First-principles data

Compound  Space group  Case  Functional  Remark  Defect formation energy [eV]
Y2HfN3  No. 164  neutral Y-on-Hf antisite, supercell size: 24 atoms, reference: pure elements  HSE06  doubtful: it includes the strain energy of another functional's geometry  -0.02